Computed values

Compound & Case & Functional & Remark & Isotropic hyperfine parameter a(⁶⁹Ga) [MHz] & ⁶⁹Ga anisotropic hyperfine parameter b (A∥ = a + 2b) [MHz] \\
\hline
GaN & defect pair of a missing gallium atom and manganese at the gallium position (v_Ga–Mn_Ga), charge -2, spin 3/2, about Cs symmetry, nucleus: Ga with 4 N at 1.94 to 1.96 Å, 3.21 Å from the atom with the most spin, mean of 2 alike & r2SCAN on HSE06 geometries & may be spin-contaminated; the isotropic part lacks core polarization; in a test radical the isotropic part was over 25% off the all-electron value & 7.90 & 0.56 \\